Simulation summary

1. ramsdellite TiO2, point defect La_Ti, site fraction 1/8: DFT-HSE06 computed largest spacing between adjacent energy levels near the Fermi level 2.521 eV, computed HOMO-LUMO gap 2.521 eV, net magnetic moment of the simulation cell (spin only) 1 Bohr magnetons, largest local spin magnetic moment μ_spin 0.561 Bohr magnetons; vs experimental value: undoped TiO2 (phase not stated): band gap = 2.9 eV
2. YScO3 (space group Imma): r²SCAN+SOC computed largest spacing between adjacent energy levels near the Fermi level 4.198 eV, computed HOMO-LUMO gap 4.198 eV; vs experimental value: YScO3 (amorphous): band gap = 6.0 eV (film)
3. galena (PbS), point defect Ag_Pb, site fraction 1/16: rMS-RPBEl computed largest spacing between adjacent energy levels near the Fermi level 0.374 eV, computed HOMO-LUMO gap 0.000 eV; vs experimental value: undoped PbS (galena, Fm-3m): band gap = 0.4 eV
4. chalcopyrite AgGaSe2, point defect Cu_Ag, site fraction 1/10: evGW0@PBEsol computed largest spacing between adjacent energy levels near the Fermi level 0.942 eV, computed HOMO-LUMO gap 0.942 eV; vs experimental value: undoped AgGaSe2 (chalcopyrite, I-42d): band gap = 1.8 eV (298 K, direct)
5. Cd4Zn4SSe7 (space group Pm), point defect Hg_Cd (site 4 of 4), site fraction 1/8: DD-r²SCANH computed largest spacing between adjacent energy levels near the Fermi level 2.087 eV, computed HOMO-LUMO gap 2.087 eV
6. BaCu2O2 (space group I41/amd), Ag substituting for Cu, 1 in 12: r²SCAN+D4 computed largest spacing between adjacent energy levels near the Fermi level 1.669 eV, computed HOMO-LUMO gap 1.669 eV
7. ZnN6 (space group C2), point defect Fe_Zn, site fraction 1/4: HSEsol (remark: doubtful) computed largest spacing between adjacent energy levels near the Fermi level 3.405 eV
8. PbSnSSe (space group Cm), point defect S_Pb (q = 0) (site 1 of 2), 36 atoms per supercell: DFT-HSE06 computed largest spacing between adjacent energy levels near the Fermi level 0.611 eV, computed HOMO-LUMO gap 0.611 eV
9. Ag2In2GeO6 (space group C2/m), neutral In vacancy, 33-atom cell: DSH computed largest spacing between adjacent energy levels near the Fermi level 1.082 eV, net magnetic moment of the simulation cell (spin only) 3 Bohr magnetons, largest local spin magnetic moment μ_spin 0.749 Bohr magnetons
10. In2Al4As3Sb3 (space group Cm): HISS computed largest spacing between adjacent energy levels near the Fermi level 1.440 eV, computed HOMO-LUMO gap 1.440 eV, Hill-averaged shear modulus GH 36.44 GPa, modulus of elasticity (Hill average) 91.86 GPa, νH 0.260, empirically predicted hardness HV 5.503 GPa
11. Na2HgBr4 (space group Cmmm): evGW0@r²SCAN computed largest spacing between adjacent energy levels near the Fermi level 3.857 eV, computed HOMO-LUMO gap 3.857 eV
12. Lu2Te3 (space group Fddd), point defect V_Lu (q = 0) (site 1 of 2), 40 atoms per supercell: DFT-HSE06 computed largest spacing between adjacent energy levels near the Fermi level 1.239 eV, computed HOMO-LUMO gap 0.000 eV